Q: What does DFT-PBEsol give for Mg3ZnO4 [Pm-3m] (+1.5% shear strain between [001] and [110])?
A: The mean distance to the nearest neighbour is 2.114 Å, the shortest distance from Mg to its first shell of neighbours is 2.114 Å and the longest distance from Mg to its first shell of neighbours is 2.114 Å.

Task: estimate the DFT-r2SCAN result for Al$_{3}$NPSb [Cm] (uniaxially strained by +1.5% along [100]).
Answer: volume 19 Å³ per atom